Calculated properties

Crystal & Symmetry & Functional & Remark & Result \\
\hline
Al2NP & P3m1, No. 156 & DFT-PBEsol & doubtful & shear modulus (VRH average) 55.08 GPa; VRH-averaged elastic modulus E 142.8 GPa; elastic stiffness coefficient c11 183.9 GPa; elastic stiffness coefficient c12 82.07 GPa; elastic stiffness coefficient c13 69.41 GPa; elastic stiffness coefficient c33 248.8 GPa \\
Ga2Al2Sb3As & R3m, No. 160 & MACE-MPA-0 (machine-learned potential) & - & shear modulus (VRH average) 25.90 GPa; VRH-averaged elastic modulus E 66.63 GPa; elastic stiffness coefficient c11 91.47 GPa; elastic stiffness coefficient c12 34.45 GPa; elastic stiffness coefficient c13 28.94 GPa; elastic stiffness coefficient c33 100.5 GPa \\
La2MnAlO6 & P4/mmm & PET-OMat-S (machine-learned potential) & - & shear modulus (VRH average) 82.29 GPa; VRH-averaged elastic modulus E 211.4 GPa; elastic stiffness coefficient c11 289.2 GPa; elastic stiffness coefficient c12 111.8 GPa; elastic stiffness coefficient c13 130.5 GPa; elastic stiffness coefficient c33 181.3 GPa \\
Sr2ZrSnO6 & P4mm, No. 99 & SevenNet-0 (machine-learned potential) & - & shear modulus (VRH average) 55.66 GPa; VRH-averaged elastic modulus E 147.3 GPa; elastic stiffness coefficient c11 282.5 GPa; elastic stiffness coefficient c12 76.07 GPa; elastic stiffness coefficient c13 73.80 GPa; elastic stiffness coefficient c33 240.3 GPa \\
Hf5NbN6 & P2/m & PET-OMat-S (machine-learned potential) & - & shear modulus (VRH average) 131.1 GPa; VRH-averaged elastic modulus E 336.0 GPa; polycrystalline Poisson's ratio ν (Hill average) 0.281; v_L (polycrystal) 5.805 km s⁻¹; transverse elastic wave velocity in the polycrystal 3.201 km s⁻¹; Debye temperature (elastic) 469.6 K \\
AuAgGa4 & Pmn21 & PET-OMAD-S (machine-learned potential) & doubtful: it relaxed to a cell whose proportions differ from the given one's by over 8% & shear modulus (VRH average) 14.25 GPa; VRH-averaged elastic modulus E 40.21 GPa; polycrystalline Poisson's ratio ν (Hill average) 0.410; v_L (polycrystal) 3.178 km s⁻¹; transverse elastic wave velocity in the polycrystal 1.238 km s⁻¹; Debye temperature (elastic) 161.4 K \\
In2GaAl2P5 & Imm2, No. 44 & PET-OMat-S (machine-learned potential) & - & shear modulus (VRH average) 40.16 GPa; VRH-averaged elastic modulus E 101.4 GPa \\
MgHgZn3S5 & R3m, No. 160 & PET-MAD-S 1.6 (machine-learned potential) & - & shear modulus (VRH average) 24.83 GPa; VRH-averaged elastic modulus E 66.20 GPa; polycrystalline Poisson's ratio ν (Hill average) 0.333; v_L (polycrystal) 4.692 km s⁻¹; transverse elastic wave velocity in the polycrystal 2.346 km s⁻¹; Debye temperature (elastic) 282.2 K \\